Compound & Space group & Case & Method & Remark & Result \\
\hline
zinc-blende GaAs & F-43m & Be on Ga's site next to a vacancy of As, charge 0, Cs symmetry & PBEsol at r2SCAN's lattice & - & ⟨d(Be–As)⟩ (defect Be, 3 neighbors, 64-site cell, 1 k-point) 2.213 Å \\
NTa & #187 & I bound to the N vacancy, I coordinated by 6 Ta and 8 N, vacancy formation energy included, I referenced to I2 gas and removed N to elemental N & r2SCAN+rVV10 on rescaled r2SCAN geometries & not checked against measurements; the small cell strains the trapped impurity, raising its energy & E$_{sol}$ (no ZPE) 12.77 eV; zero-point-corrected dissolution energy (zero-point term from r²SCAN) 12.82 eV \\
R3m-phase InGaZnO$_{4}$ doped on the Zn site at Pb/(Pb + Zn) = 25 at.% (3.1×10²¹ Pb atoms/cm³) & - & gallium and zinc occupying different crystal layers, neutral dopant superlattice, r2SCAN cell parameters of the undoped host, site symmetry m (C$_{s}$), SOC excluded & HSE06 on r2SCAN geometries & not checked against measurements; the host is distorted throughout the cell & energy shift upon doping of the lowest component of the split valence band maximum -0.405 eV; Bloch spectral weight of the lowest level of the split VBM 11 %; doping-induced shift of the second-lowest VBM-derived level -0.262 eV; weight of the second-lowest split VBM level in the spectral function 67 % \\
Si$_{2}$Ti & #70 & freestanding 0.62 nm (010) film, 9-atomic-layer slab, a shortest and c longest, Si termination on both sides, each cut 0.72 Å above the next Ti plane, ordered O overlayer adsorbed on the top side at a coverage of 4.9 atoms nm⁻², T = 300 K, I ∥ [10$\bar{1}$] & DFT-r2SCAN & not checked against measurements; very sensitive to the Fermi level & Sharvin conductance per unit width 1.63 G₀/nm; ballistic conductance per unit area 0.205 ×10¹⁵ S/m²; per-area ballistic conductance ratio (G/A)/(G/A)_bulk 0.351; conductivity relative to bulk at the same constant relaxation time 0.105; ballistic conductance ratio G/G$_{clean}$ (same crystallographic direction) 0.440 \\
bilayer of boron phosphide on WSSe (S-W-Se from the bottom) sliding from AbA Ba to AbA Cb stacking & - & bottom-up stacking notation, uppercase anions, strained into a commensurate 1×1 cell & rev-vdW-DF2 & not checked against measurements; sensitive to the choice of valence shells & interlayer binding energy (in AbA Cb stacking) 22.10 meV/Å²; sliding barrier (out of AbA Cb stacking) 24.12 meV per unit cell; sliding barrier per area (out of AbA Cb stacking) 2.685 meV/Å²; sliding barrier (out of AbA Ba stacking) 0.61 meV per unit cell; peak interlayer shear stress (out of AbA Cb stacking) 508 MPa \\
C on Ga's site with added H near the interface of Al2O3 on GaN(0001) & - & at a depth of 1.3 Å in GaN, measured from interface 1 between its Ga face (0001) and Al$_{2}$O$_{3}$ & TASK & one site in one model; a metastable level in HSE06; the passivant doesn't stay bonded at the defect; the same calculation in HSE06 missed its lab check & thermodynamic charge transition level ε(+1/0) referenced to the GaN valence band maximum 0.66 eV \\
amorphous Ga-Zn oxide (Ga:Zn = 2:1) & - & Zn atom (bonded to 3 O; 3.04 Å from the defect) at interstitial H (charge +1; as a hydroxyl; nearest metals Ga at 2.3 Å, Ga at 2.4 Å, Ga at 2.6 Å, Zn at 2.6 Å and Zn at 3.0 Å) & HSE06 on r2SCAN geometries & such values missed their lab check; a learned potential made the glass & ⁶⁷Zn quadrupole coupling constant (C_Q) 48.7 MHz \\
β-Si3N4(0001) with 6.0 OH and 6.0 NH per nm² & - & O atom (bonded to C and Al; accepting 2 H bonds from O) of intact adsorbed AlMe2(OiPr), coverage 0.67 per nm² & r2SCAN ΔSCF on r2SCAN+rVV10 geometries & its lab check passed, but had no case like this; the surface is metastable, as it has a lower form & O 1s BE (vs. E$_{vac}$ of the adsorbate-free surface, one-point calibration to experiment) 536.70 eV \\
product complex of the gas-phase ligand exchange ReCl5 + SiH3N(CH3)2 → Re(N(CH3)2)Cl4 + SiH3Cl & - & triplet electronic state & ωB97X-D3(BJ) & - & ΔS(298 K, 1 bar) relative to separated reactants -148.5 J/(mol K); Hirshfeld charge of the first reactant fragment -0.29 e; fragment spin population of reactant 1 2.02 \\
GaN (wurtzite), Mg content 4.17% and Ge content 4.17% of cation sites & - & stress-free, single Ga$_{44}$Mg$_{2}$Ge$_{2}$N$_{48}$ special quasirandom structure, collective polarization reversal through the hexagonal-BN-like intermediate & DFT-PBEsol & the same calculation in r2SCAN+rVV10 missed its lab check; real films switch at far lower fields & theoretical intrinsic coercivity from the steepest slope of the polarization-reversal path, forward 39.6 MV/cm; intrinsic switching field from the maximum slope of the energy path, backward 39.6 MV/cm \\
Co(CO)3(NO) adsorbed on Al/Co-terminated CoAl(110) precovered with 4.4 CH3 per nm² & - & 0.91 nm² cell & rev-vdW-DF2 & a rough estimate, and no saddle & penetration barrier through the adlayer, relative to the gas-phase molecule 0.40 eV \\
gas-phase reaction MoCl5 + Si(OH)(NH2)3 → Mo(OSi(NH2)3)Cl4 + HCl & - & second reactant: a molecular model of a silanol on nitride; surface modeled: silicon nitride & r2SCAN-D4//ωB97X-D3(BJ) & not checked against measurements; the new group bends back onto the metal, which a surface may not allow & reaction enthalpy ΔH$_{r}$ (298 K) -90.1 kJ/mol \\
amorphous indium gallium zinc oxide with an atomic ratio of In:Ga:Zn = 5:1:6 & - & O atom (bonded to 3 In and 1 Zn at 2.03 to 2.20 Å), non-defective cell, melt-quench realization 5 & DFT-r2SCAN & such values missed their lab check; a learned potential made the glass & nuclear quadrupole coupling constant C_Q of ¹⁷O 1.80 MHz; asymmetry parameter η of the electric field gradient tensor 0.06 \\
HfO$_{4}$Zr & #7 & (V$_{O}$ + Sc$_{Hf}$) complex, polar orthorhombic phase, Hf and Zr in alternate (001) planes, charge 0, spin 1/2, on the O site with 2 Hf and 1 Zr at a mean 2.11 Å, about C1 symmetry, nucleus: Hf with 6 O at 2.02 to 2.22 Å, 3.61 Å from the atom with the most spin & PBEsol on HSE06 geometries & the isotropic part lacks core polarization & ¹⁷⁷Hf isotropic hyperfine parameter a$_{iso}$ 62.5 MHz; dipolar ¹⁷⁷Hf hyperfine coupling constant T (A∥ = a$_{iso}$ + 2T) 8.13 MHz \\
Si & #194 & hexagonal-diamond structure, in tension along [2-1-10], other stresses relaxed & RPBE & not checked against measurements & engineering strain at the peak of the tensile stress–strain curve 22.5 % \\
AbbA–BccB–CbbC–BaaB-stacked 4L GaSe & - & anion positions in capital letters, lowest atomic plane first & rev-vdW-DF2 & not checked against measurements; sensitive to the choice of valence shells & interplanar spacing across the van der Waals gap between layers 1 and 2 from the bottom 3.205 Å; interplanar spacing across the van der Waals gap between layers 2 and 3 from the bottom 3.242 Å; interplanar spacing across the van der Waals gap between layers 3 and 4 from the bottom 3.204 Å \\
tetragonal P42/nmc ZrO$_{2}$ with Ba and W substituting 6.25% and 6.25% of the cations, respectively & - & fully relaxed, single Zr$_{28}$Ba$_{2}$W$_{2}$O$_{64}$ SQS & r2SCAN+rVV10 & not checked against measurements; the tetragonal cell is distorted, and is tetragonal only on average & computed band-gap energy (counting any defect levels) 3.3 eV \\
reaction HCOOH* → HCO* + OH* on Ir(211) precovered with 1.6 (EtCp) per nm² & - & lateral cell area: 1.82 nm² & optB88-vdW//rev-vdW-DF2 & the same calculation in rev-vdW-DF2 missed its lab check on clean surfaces' barriers & barrier height from the adsorbed reactant to the transition state 0.55 eV; reverse activation energy relative to the separately adsorbed products 1.39 eV \\
hydroxylated α-cristobalite SiO$_{2}$(101) (single silanols, 4.9 OH/nm²) & - & reaction O-GaMe2* + AcOH → O-GaMe(OAc)* + CH4 (co-reactant's ligand exchange; following O-H* + GaMe3 → O-GaMe2* + CH4; the grafted Ga is bonded to one O and one OH of the surface), lateral cell size 1.63 nm² & transition-state theory on rev-vdW-DF2//r2SCAN+rVV10 & r2SCAN+rVV10 missed its lab check on barriers & lg(r/s⁻¹) per vacant site for reaction from the gas phase at 100 °C and 1 Torr 3.6; lg(r/s⁻¹) per vacant site for reaction from the gas phase at 200 °C and 1 Torr 2.9; lg(r/s⁻¹) per vacant site for reaction from the gas phase at 300 °C and 1 Torr 2.4; lg(r/s⁻¹) per vacant site for reaction from the gas phase at 400 °C and 1 Torr 2.1; base-10 logarithm of the forward reaction rate constant (s⁻¹) from the adsorbed complex at 100 °C 4.1; base-10 logarithm of the forward reaction rate constant (s⁻¹) from the adsorbed complex at 200 °C 5.9 \\
Al$_{3}$Nb & #139 & Cl bound to the Nb vacancy, nearest neighbors of Cl: 8 Al & DFT-r2SCAN & rough, from a coarse k-mesh & relaxation volume 9.3 Å3 \\
Hf & #194 & stretched along [10$\bar{1}$0], otherwise unconstrained & RPBE & past the first instability in r2SCAN & σ$_{true}$ (tension, ε = 7.5%) 8.38 GPa; σ$_{true}$ (tension, ε = 10%) 9.61 GPa; σ$_{true}$ (tension, ε = 12.5%) 10.2 GPa; σ$_{true}$ (tension, ε = 15%) 10.9 GPa; σ$_{true}$ (tension, ε = 17.5%) 11.4 GPa; σ$_{true}$ (tension, ε = 20%) 11.8 GPa \\
a-InGaZnO$_{4}$ model prepared by cooling at 3 K/ps & - & O atom (bonded to 1 Ga and 3 Zn; 2.70 Å from the defect) at an O vacancy holding one H (charge -1; as H on metal; the missing O was bonded to 2 In and 2 Zn; nearest metals In at 1.7 Å, Zn at 1.9 Å, In at 2.1 Å, Zn at 2.4 Å and Ga at 3.4 Å) & DFT-r2SCAN & not checked against measurements; a learned potential made the glass; it may ionize in a larger cell; metals trap two of the electrons, and in HSE06 such forms are almost never as stable as charge +1; without the cell's charged background, about 0.2 eV higher per unit of positive charge; with the core hole its sign may differ & initial-state O 1s core-level binding energy shift relative to the O average in the defect-free film -0.28 eV; ΔE$_{B}$(O 1s, initial state) with respect to the same site in the defect-free cell 0.34 eV \\
transition state for the gas-phase ligand-exchange reaction CoCl$_{2}$ + Si$_{2}$H$_{6}$ → CoHCl + SiH$_{3}$SiH$_{2}$Cl & - & S = 3/2 & ωB97X-D3(BJ) & - & d(Co–Cl) of the breaking bond 2.34 Å; Co–Cl Mayer BO (bond being broken) 0.50; d(Si–H) of the breaking bond 1.77 Å; Si–H Mayer BO (bond being broken) 0.44; bond-forming Co···H distance 1.67 Å; MBO of the forming Co–H bond 0.48 \\
B$_{2}$Hf & #191 & diffusion of interstitial tungsten & DFT-r2SCAN & - & Q$_{B}$(W, TS) from Bader charge analysis 0.36 e; local magnetic moment on W in the transition state 0 Bohr magnetons; transition-state relaxation volume 31.3 Å3; nearest tungsten-boron distance at the transition state 1.95 Å \\